| Crystal | Space group | System | Functional | Remark | Result |
|---|---|---|---|---|---|
| TaNbMo2Se8 | - | isolated sheet | GGA-PBE | - | formation energy -0.75 eV/atom |
| In5P2AsSb2 | R3m | (11-20) surface, 8.7 Å film | r²SCAN+rVV10 | doubtful: it includes the strain energy of another functional's geometry | surface energy 0.57 J/m2 |